Computed values

alpha-quartz SiO2 in P3221, (0001) plane strained biaxially by -1.2%
functional: Tersoff (force field)
total energy per atom referenced to zero strain: 1.302 meV/atom
mean in-plane stress (negative in compression): -1.272 GPa

AsTe in Fm-3m, +1% biaxial strain in the (111) plane, other dimensions held
functional: DFT-PBE
total energy per atom referenced to zero strain: 1.974 meV/atom
mean in-plane stress (negative in compression): 1.247 GPa

PbSi4C3Ge2 in R3m
functional: DFT (LDA)
DOS near E_F (about ±0.2 eV): 0.159 states/eV per atom

Li2TaPO6 in R3
functional: revPBE
harmonic mean of the directional hole effective masses: 2.486 mₑ

Hf3Nb2N5 in R-3m
functional: DFT (r2SCAN)
DOS near E_F (about ±0.2 eV): 0.341 states/eV per atom

VNbO4 in Pmma, uniaxially strained by +1.5% along [010]
functional: DFT (LDA)
net magnetic moment μ: 0.3 μB/atom

Fe2Pt3Ni3 in Pmm2, (001) plane strained biaxially by +0.8%
functional: DFT-PBEsol
degree of spin polarisation around E_F: -54.21 %
maximum spin magnetic moment on a single atom: 3.079 μB
total energy per atom referenced to zero strain: 1.518 meV/atom
mean in-plane stress (negative in compression): 3.014 GPa

LaZnSbS in P4/nmm, (100) plane strained biaxially by -4.5%
functional: r2SCAN+rVV10
remark: doubtful
DOS near E_F (about ±0.2 eV): 0.068 states/eV per atom